DFT results

We ran r²SCAN-D4//ωB97X-D3(BJ) on the gas-phase dissociative electron attachment e⁻ + TiCl3(dmp) → TiCl2(dmp)⁻ + Cl (dmp: 3-dimethylaminopropyl) (remark: not checked against measurements) and found that its thermochemical threshold energy at 0 K is 3.32 eV. We ran B2GP-PLYP-D3(BJ)//ωB97X-D3(BJ) on the gas-phase dissociative ionization e⁻ + SbMe2Ph → SbMe2⁺ + Ph + 2 e⁻ (remark: not checked against measurements) and found that its thermochemical threshold energy at 0 K is 10.50 eV.